Computed values

Compound	Case	Functional	Remark	ZPE correction to the activation energy relative to the adsorbed state [eV]	ΔE_ZPE of the TS, referenced to infinitely separated reactants [eV]	Zero-point vibrational energy (ZPVE) correction to the adsorption energy prior to reaction [eV]	Reaction zero-point energy change ΔZPE (infinitely separated reactants to infinitely separated products) [eV]
hydroxylated α-cristobalite SiO₂(101) (single silanols, 4.9 OH/nm²)	reaction Sn-O-H* + Sn(NMe2)4 → Sn-O-Sn(NMe2)3* + HNMe2 (next cycle's ligand exchange; following O-H* + SnCl4 → O-SnCl3* + HCl and then O-SnCl3* + H2O → O-SnCl2(OH)* + HCl and then O-SnCl2(OH)* + H2O → O-SnCl(OH)2* + HCl and then O-SnCl(OH)2* + H2O → O-Sn(OH)3* + HCl; the grafted Sn is bonded to one O and one OH of the surface), 1.63 nm² cell	r2SCAN+rVV10	the starting surface has a lower form	-0.10	-0.07	0.03	0.01